DFT results

SevenNet-0+D3(BJ) (machine-learned potential) gives monoclinic As₂BrCClSr₂ (No. 8) (-1.5% [010] uniaxial strain) (remark: doubtful: it relaxed to a cell whose proportions differ from the given one's by over 8%) a lowest ω_opt(Γ) (< 0 if imaginary) of 48.30 cm^-1.

DFT (r2SCAN) gives tetragonal AgPtW (No. 129) a lowest ω_opt(Γ) (< 0 if imaginary) of 39.92 cm^-1.